DFT results

At the PET-OMAD-S (machine-learned potential) level, Sn<sub>3</sub>Si<sub>5</sub>GeC<sub>3</sub> (Cm) (+1.5% (001) biaxial strain) shows a strain energy E<sub>s</sub> of 5.534 meV per atom and a mean in-plane stress (negative in compression) of 3.200 GPa.

At the r2SCAN level, magnesium carbodiimide (R-3m) (-1% [0001] uniaxial strain) shows a strain energy E<sub>s</sub> of 1.315 meV per atom and an applied uniaxial stress (σ > 0 for tension) of -3.716 GPa.

According to LDA, CsK<sub>2</sub>InCl<sub>6</sub> (R3) (-1% (0001) biaxial strain) has a strain energy E<sub>s</sub> of 0.562 meV per atom and a mean in-plane stress (negative in compression) of -0.292 GPa.

According to GFN1-xTB (tight binding), ordered Si<sub>0.5</sub>Ge<sub>0.25</sub>Sn<sub>0.25</sub> (Fmm2) (+0.5% [001] uniaxial strain) has a strain energy E<sub>s</sub> of 0.098 meV per atom and an applied uniaxial stress (σ > 0 for tension) of 0.250 GPa.

At the PET-MAD-S 1.6+D3(BJ) (machine-learned potential) level, KBiO<sub>2</sub> (C2/c) (+1% (010) biaxial strain) shows a strain energy E<sub>s</sub> of 1.177 meV per atom and a mean in-plane stress (negative in compression) of 1.014 GPa.

According to HSEsol, InGa3P2Sb2 (Pm) (-3% uniaxial strain along [100]) has a strain energy E<sub>s</sub> of 9.631 meV per atom and an applied uniaxial stress (σ > 0 for tension) of -4.121 GPa.

According to SOGGA, In<sub>2</sub>GaAsPSb (Cm) (sheared by +1.12% between the [100] and [010] axes) has a strain energy E<sub>s</sub> of 0.238 meV per atom and a shear stress τ of 0.253 GPa.

At the r2SCAN level, ScZnRhO<sub>4</sub> (Imma) (+0.75% (100) biaxial strain) shows a strain energy E<sub>s</sub> of 1.034 meV per atom and a mean in-plane stress (negative in compression) of 1.943 GPa.